Simulation summary

optB88-vdW//r2SCAN+rVV10 gives the reaction MoCl5 → MoCl4* + Cl* at a full inhibitor layer of butanethiol (bound by BuSH → C4H9S* + ½ H2; 5.0 per nm²) on Mo(110), with half a layer of O in threefold hollows (2×1) (1.82 nm² cell) (remark: not checked against measurements; from a constrained structure, not a true saddle) an E_TS relative to the separated reactants of 1.40 eV.

rev-vdW-DF2//r2SCAN+rVV10 predicts that the reaction C2H5S* → C2H5* + S* at a full inhibitor layer of diethyl sulfide (bound by Et2S → C2H5S* + C2H5*; 2.5 per nm²) on bare Ru(0001) slab (A = 1.57 nm² per cell) (remark: r2SCAN+rVV10 missed its lab check on layers' densities and losses) has an E_a of 0.53 eV.

optB88-vdW//r2SCAN+rVV10 predicts that the reaction [C4H7O2]* + Ru(tmm)(CO)3 → [C4H7O2]Ru(tmm)(CO)2* + CO (Ru(tmm)(CO)3 = tricarbonyl(trimethylenemethane)ruthenium) at a full inhibitor layer of butanoic acid (bound by nPrCOOH → C4H7O2* + ½ H2; 5.6 per nm²), less one molecule per cell, on clean TiN (100) facet (A = 1.78 nm² per cell) (remark: not checked against measurements; from a constrained structure, not a true saddle) has an E_TS relative to the separated reactants of 4.05 eV.

r2SCAN+rVV10 predicts that an inhibitor layer of (dimethylamino)dimethyl(3,3,3-trifluoropropyl)silane (bound by SiMe2(C2H4CF3)(NMe2) → SiC6H13NF3* + CH3*) on bare W(110) slab (A = 1.48 nm² per cell) (remark: this method missed its lab check on layers' densities and losses; this form may be reached only by further steps) has a coverage at saturation, defined by site exhaustion or by further molecules gaining over 0.7 eV less than the first of 1.3 molecules per nm².

HSE06-D3(BJ)//r2SCAN+rVV10 gives the reaction Mo(NMe2)4 → Mo(NMe2)3* + NMe2* (Mo(NMe2)4 = tetrakis(dimethylamido)molybdenum) on amorphous WO3 with 4.1 OH per nm² (a model of tungsten's native oxide) (1.46 nm² cell) (remark: not checked against measurements; its electronic state is in doubt; one patch of a glass that a learned potential made) an E(adsorbed products) − E(separated reactants) of -1.69 eV.

ωB97M-V//r2SCAN+rVV10 gives the reaction [C4H12NSi]* + Mo(MeCp)(CO)2(NO) → [C4H12NSi]Mo(MeCp)(CO)(NO)* + CO (Mo(MeCp)(CO)2(NO) = dicarbonyl(methylcyclopentadienyl)(nitrosyl)molybdenum) at a full inhibitor layer of bis(dimethylamino)dimethylsilane (bound by SiMe2(NMe2)2 + H* → SiC4H12N* + C2H7N; 2.1 per nm²) on a-SiO₂ slab with 4.1 surface OH per nm² (A = 1.45 nm² per cell) (remark: not checked against measurements; an unconfirmed saddle; one patch of a glass that a learned potential made; the slab has a lower form) an E_TS relative to the separated reactants of 0.98 eV and an activation energy E_a referenced to the adsorbed state of 1.83 eV.

transition-state theory on optB88-vdW//r2SCAN+rVV10 predicts that tricarbonyl(trimethylenemethane)ruthenium adsorbed on bare Cu(110) slab (A = 1.08 nm² per cell) (remark: not checked against measurements; the adsorbed molecule has a nearly broken bond) has an Arrhenius E_des for intact molecular desorption at 250 °C of 2.06 eV, a decadic logarithm of the molecular desorption rate constant in s⁻¹ at 150 °C of -5.9, a decadic logarithm of the molecular desorption rate constant in s⁻¹ at 250 °C of -1.2, a decadic logarithm of the molecular desorption rate constant in s⁻¹ at 350 °C of 2.0 and a decadic logarithm of the molecular desorption rate constant in s⁻¹ at 450 °C of 4.3.

ωB97M-V//r2SCAN+rVV10 predicts that the reaction Hf(NMe2)4 → HfC8H24N4(H)* (in which the surface's O-H bond parts, with what it took from the surface in brackets; Hf(NMe2)4 = tetrakis(dimethylamido)hafnium) at a full inhibitor layer of benzotriazole (bound by benzotriazole + OH* → C6H4N3* + H2O; 4.2 per nm²) on amorphous HfO2 with 6.7 OH per nm² (1.19 nm² cell) (remark: not checked against measurements; one patch of a glass that a learned potential made; the inhibitors move aside, over an unknown barrier) has an E_TS relative to the separated reactants of 1.18 eV and an activation energy E_a referenced to the adsorbed state of 2.16 eV.

transition-state theory on ωB97M-V//r2SCAN+rVV10 gives the reaction Si-H* + Hf(NMe2)4 → Si-NMe2* + HfH(NMe2)3 (Hf(NMe2)4 = tetrakis(dimethylamido)hafnium) on β-Si3N4(0001) with 6.0 Si-H and 6.0 NH per nm² (1.50 nm² cell, gas at 10 Pa) (remark: r2SCAN+rVV10 missed its lab check on sticking probabilities; with estimated vibrations) a log10 of the net turnover frequency in s⁻¹ at 150 °C, neglecting competing reactions of -11.8, a log10 of the net turnover frequency in s⁻¹ at 250 °C, neglecting competing reactions of -10.9, a log10 of the net turnover frequency in s⁻¹ at 350 °C, neglecting competing reactions of -10.3 and a log10 of the net turnover frequency in s⁻¹ at 450 °C, neglecting competing reactions of -9.8.

transition-state theory on r2SCAN+rVV10 (no better than guessing on published processes) gives the initial uptake of bis(acetylacetonato)dicarbonylruthenium with no inhibitor on TiN(111), with a full layer of O in the places of the next N, and H on one O in three versus amorphous SiO2 with 4.1 OH per nm² (precursor at 10 Pa) (remark: this method missed its lab check on sticking probabilities; first steps on ideal surfaces, not a film's selectivity; one patch of a glass that a learned potential made; the limits are for a further step that takes 1 s or no time; the slab has a lower form; this approach missed its lab check on selectivity; uptake on SiO2 is rough; uptake on oxidised TiN is rough) a lower limit of log10 of the uptake rate on oxidised TiN over that on SiO₂ at 150 °C of -1.8 and an upper bound on log10(r_ox-TiN/r_SiO₂) at 150 °C of 3.2.

r2SCAN+rVV10 gives the reaction Si-H* + Hf(MeCp)2Me(OMe) → Si-Hf(MeCp)2(OMe)* + CH4 (Hf(MeCp)2Me(OMe) = methoxo(methyl)bis(methylcyclopentadienyl)hafnium) on Si(110) slab with one H adsorbed on each Si atom of the top layer (A = 1.25 nm² per cell) (remark: this method missed its lab check on barriers) an activation energy E_a referenced to the adsorbed state of 1.49 eV and an E_TS relative to the separated reactants of 0.92 eV.